Calculated properties

At the HSE06 hybrid DFT level, a film with its surfaces parallel to the (110) planes of IrCo2Al intermetallic (roughly 7 Å in thickness, outermost Al sites occupied by Cu) shows a calculated band gap of 0.0 eV.
At the r2SCAN meta-GGA level, AgCu in P21/m shows an atomic volume of 14 A^3/atom.
At the rigid-ion Morse (force field) level, BaSrMgSi2O7 in P2_1 shows an excess enthalpy over a mechanical mixture of P-421m Ba2MgSi2O7 and P-421m Sr2MgSi2O7 of -1.530 meV atom⁻¹.
At the PBEsol+U level, a Pb_Sc center in yttrium scandium aluminum oxide Y2ScAlO6 in R-3 (1-in-4 replacement) shows a total spin moment m_s of the cell of 1 μ_B and a maximum spin magnetic moment on a single atom of 0.244 μ_B.
At the HSE06 hybrid DFT level, WTiSiGe3 in C2 shows an electronic DOS in a window of about ±0.2 eV centered on the Fermi energy of 0.240 states/eV per atom.
According to rVV10, a neutral V_S center (site 1 of 2) in Pt3S2Se2Te2 in P3m1 (36-atom supercell, elemental reference states) has an energy of formation of 1.5 eV.
According to MACE-MPA-0+D3(BJ) (machine-learned potential), the indium rhodium bromide InRhBr6 in C2 (remark: without LO-TO splitting) has a top zone-centre optical mode of 241 cm^-1.
According to r2SCAN+D3(BJ), the (11-20) facet of CaCuZnAl intermetallic in R3m (film thickness 8.5 Å) has an electron work function of 4.0 eV.
According to HSE06 hybrid DFT, the (110) facet of SrAg2Al2 intermetallic in P4/nmm (film thickness 4.4 Å) has an electron work function of 3.4 eV.
At the HSE06 hybrid DFT level, a (100) film of Sr2Pd2Bi3 (about 11 Å thick (on the ordered crystal's own axes), with As for the outermost Bi) shows a calculated band gap of 0.0 eV.
According to AM05, the (100) facet of lanthanum zirconium silicide LaZrSi in P4/nmm (film thickness 4.3 Å) (remark: doubtful: it includes the strain energy of another functional's geometry) has an E_surf of 1.3 J/m².
At the HSE06 hybrid DFT level, the (010) surface of MgAgInSe3 in Cm (8.5 Å film) shows a calculated direct band gap of 2.399 eV.
According to DFT (PBEsol), the (001) surface of CoPt in P4/nmm (14.4 Å film) has an electron work function of 5.6 eV.
According to HSE06 hybrid DFT, a Br_S center in YAgSSe in R-3m (1-in-8 replacement) has a calculated maximum bandgap in the neighbourhood of the Fermi energy of 2.370 eV and a calculated E_LUMO − E_HOMO of 0.000 eV.
According to HISS, Cd substituting for Ga in La2Ni2Ga in C2/c (1 in 6) has an electronic DOS in a window of about ±0.4 eV centered on the Fermi energy of 0.505 states/eV per atom.
At the r2SCAN meta-GGA level, a neutral V_P center (site 2 of 2) in Y8P3S4 in C2/m (30-atom supercell, elemental reference states) shows an energy of formation of 4.0 eV.